{"compound": "an extra Ca atom in organosilicate glass (SiCOH) with one methyl group to three Si", "system": "charge 0, mean over cells' lowest sites", "method": "DFT-r2SCAN", "remark": "this method missed its lab check; the glass is a bond-switching model", "distance from Ca to its nearest atom [Å]": 2.11}
{"compound": "aluminum (Al)", "space_group": "Fm-3m", "system": "Ca_Al at the unstable stacking fault along the 1/6[11-2] slip path on (111)", "method": "DFT-r2SCAN", "distance from Ca to its nearest atom (on the site nearest the fault plane) [Å]": 2.895, "distance from Ca to its nearest atom (far from the fault) [Å]": 2.921, "relaxation volume (far from the fault) [Å³]": 17.1}
{"compound": "one Ca interstitial in organosilicate glass (SiCOH) with one CH3 per Si", "system": "for q = +2, averaged over cells with only the lowest-energy site of each counted", "method": "DFT-r2SCAN", "remark": "this method missed its lab check; the glass is a bond-switching model", "distance from Ca to its nearest atom [Å]": 2.34}